Calculated properties

When an In atom (neighbours O at 2.07, 2.11, 2.12 and 2.35 Å; nearest metal Ga at 3.20 Å; 2.1 Å from the defect) at an O vacancy (charge +1; the missing O was bonded to 2 In and 1 Ga; nearest metals Ga at 1.9 Å, In at 2.1 Å, In at 2.7 Å, Ga at 3.5 Å and Ga at 3.5 Å) in amorphous In-Ga-O with In:Ga = 1:2 is calculated with LAK on r²SCAN geometries (remark: not checked against measurements; a learned potential made the glass; the isotropic part lacks core polarization; this form is never the stable one in HSE06), the Fermi contact term for ¹¹⁵In is 1363 MHz, the principal ¹¹⁵In hyperfine coupling constant of least magnitude is 1300 MHz, the principal hyperfine parameter Aii of ¹¹⁵In (second largest in magnitude) is 1303 MHz and the ¹¹⁵In HFCC (largest-magnitude principal component) is 1486 MHz.
When an In atom (bonded to 6 O; to 5 O without the defect; 3.60 Å from the defect) at an O vacancy (charge 0; the missing O was bonded to 3 In and 1 Ga; nearest metals In at 2.0 Å, In at 2.1 Å, In at 2.3 Å, Ga at 2.6 Å and In at 3.5 Å) in amorphous 5:1:3 indium-gallium-zinc oxide is calculated with r²SCAN (remark: such values missed their lab check, which had only other elements; a learned potential made the glass; it may ionize in a larger cell), the QCC C_Q for In-115 is -317 MHz and the quadrupolar asymmetry parameter ηQ is 0.27.